Mg2Y3CrS8 in R-3m, Br substituting for S (next to 1 Mg and 3 Y), 1 in 16 by r2SCAN+rVV10 => net spin moment of the cell 7 μB, largest spin moment on one atom 3.367 μB
STeW in Imm2, 2D sheet, 2-layer stack by HSE06+D3(BJ) => calculated smallest direct gap 1.645 eV, hole mass (harmonic mean over directions) 2.626 m_e
YCoRuGe2 in I-4m2, As substituting for Ge, 10% As by PBEsol => density of states within about 0.4 eV of the Fermi level 0.497 states/eV per atom
Ca2Pd3Au in R-3m, neutral Au-on-Pd antisite, 24-atom cell by r²SCAN => mean outward shift of the defect site's first shell of neighbours 0.017 Å, largest shift of a host atom 0.033 Å
(100)-oriented chromium(III) phosphide surface in I41md, thickness t = 10.5 Å by r²SCAN => net moment 0.7 μB per atom
Cd4Mn3Sc2 in Fmmm by PBEsol (remark: doubtful: it relaxed to a cell whose proportions differ from the given one's by over 8%) => density of states within about 0.4 eV of the Fermi level 0.952 states/eV per atom, spin polarisation near the Fermi level -9.75 %, largest spin moment on one atom 2.292 μB
(001)-oriented As2BaIr surface in Cmcm, thickness t = 6.8 Å by r²SCAN => surface energy 0.7 J/m²
stannite CuInS4Zn2 in I-42m, substitutional Ga impurity at the Zn site (Ga_Zn), substitution level 1/8 by HSE06 => calculated widest gap near the Fermi level 1.723 eV, calculated gap between filled and empty levels 0.000 eV